Simulation summary

bixbyite In2O3, vacancy–titanium defect pair (VO–TiIn), on the In site with 6 O neighbours at a mean 2.19 Å, net spin 1 μB at charge +2 and 0 μB at charge +1, in a metastable form at charge +1
functional: DD-r²SCAN
remark: a lower state was found; one charge is never the lowest (negative U); the pair isn't bound at some charges; the host also self-traps holes; such values missed their lab check
vertical optical emission energy, defect to valence band, charge +1 before capture: 2.38 eV

bulk GaF3 (R-3c), etch reaction GaF3(s) + 3 Hdmae(g) → Ga(dmae)3(g) + 3 HF(g) (dmae = 2-dimethylaminoethoxide)
functional: rev-vdW-DF2//r²SCAN+rVV10
remark: only r2SCAN+rVV10 has a lab check's verdict
overall reaction energy, normalised to the number of atoms removed: 1.60 eV